- bcc Mo(110) / 4 atomic planes of hcp Ti(0001) / fcc Cu(111) junction, bottom-up layer order, 10:9:12 surface meshes in the common cell, largest strain 1.9%, in-plane misorientation of close-packed rows 0° between layers 1 and 2 and 29° between layers 2 and 3: r2SCAN + Landauer transport (remark: this method missed its lab check on sharp joins of pure metals; an idealized interface) specific resistance 5.03 fΩ m², mean electron reflection probability (incident from the lower Mo) 85.6 %, mean electron reflection probability (incident from the upper Cu) 84.8 %, Landauer conductance per area 0.1695 ×10¹⁵ S/m²